P63/mmc Hf(0001) on R-3m Sb2Te3(0001) / r2SCAN+rVV10 (remark: this method failed a lab check: work of separation) / work of interfacial separation 2.25 J/m2
fcc Ni(100) on an α-B6O(01-12) substrate / r2SCAN+rVV10 / shortest nearest-neighbor distance across the interface 1.91 Å / interface dipole potential step ΔV 0.05 eV
cubic LaSb(100) on an orthorhombic Pd3B(110) substrate / r2SCAN+rVV10 / work of interfacial separation 2.30 J/m2 / shortest nearest-neighbor distance across the interface 2.48 Å / contact potential -1.01 eV
I41/a BaWO4(001) on I4/mmm Ba2SnO4(001) / r2SCAN+rVV10 / work of interfacial separation 0.70 J/m2 / shortest nearest-neighbor distance across the interface 2.64 Å / interface dipole potential step ΔV 1.35 eV
InAs0.625Sb0.375/In0.0625Ga0.9375Sb (substrate: GaSb(001)) / HSE06 + spin-orbit coupling (remark: a layer has next to no gap) / conduction-band edge of In0.0625Ga0.9375Sb above that of InAs0.625Sb0.375 0.679 eV / valence-band edge of InAs0.625Sb0.375 above that of In0.0625Ga0.9375Sb -0.201 eV / theoretical bandgap of InAs0.625Sb0.375 0.022 eV / theoretical bandgap of In0.0625Ga0.9375Sb 0.499 eV
amorphous Al0.6Si0.4O1.7 on GaAs / r2SCAN with hybrid band edges (remark: a learned potential made the glass; this method failed its lab check) / electron injection barrier 2.93 eV / hole injection barrier 3.979 eV
Se in place of Si at the interface of C54-TiSi2(010) on Si(001), 1.35×10¹⁴ per cm² / DFT (r2SCAN) (remark: the contact is strongly strained; an idealized interface; this method failed its lab check) / ΔE_seg (bulk Si → interface) -2.20 eV / segregation energy from bulk C54-TiSi2 -0.66 eV / ΔE_part (C54-TiSi2 − Si) -1.54 eV
F-terminated diamond(110)–TiIr interface / DFT (r2SCAN) / interfacial energy σ -3.78 J/m2
Pt3Sn(111)–Hf-terminated SrHfO3(010) (orthorhombic perovskite structure) interface / r2SCAN+rVV10 with HSE06 band edges / electron Schottky barrier 3.32 eV
Si(100)–VNi2 interface / DFT (r2SCAN) / interfacial energy σ -0.09 J/m2
cubic Ir(100) on a rock-salt LiF(100) substrate / r2SCAN+rVV10 (remark: this method failed a lab check: work of separation) / work of interfacial separation 0.60 J/m2
Pm-3m NdHg(110) on F-43m AlSb(110) / r2SCAN+rVV10 / shortest nearest-neighbor distance across the interface 2.75 Å / interface dipole potential step ΔV -0.76 eV
Cd0.3125Mg0.6875S/Ge (substrate: Ge(110)) / HSE06 + spin-orbit coupling (remark: this method failed a lab check: barrier for electrons) / conduction-band edge of Ge above that of Cd0.3125Mg0.6875S -0.116 eV
P63/mmc Tm(10-11) on Fm-3m CaF2(111) / r2SCAN+rVV10 with HSE06 band edges (remark: this method failed a lab check: a barrier's change between two metals on one substrate; 4f levels left out) / electron Schottky barrier 1.73 eV / hole Schottky barrier 7.77 eV
K0.5Ag0.5Nb0.5Sb0.5O3/KNbO3 on SrTiO3(001) / a dielectric-dependent hybrid + spin-orbit coupling (remark: this method failed a lab check: barrier for electrons) / conduction-band edge of KNbO3 above that of K0.5Ag0.5Nb0.5Sb0.5O3 -1.099 eV
crystalline AuMo on amorphous HfO2 with 7 O/nm² between them / DFT (r2SCAN) (remark: a learned potential made the glass; this method failed its lab check) / effective work function 5.144 eV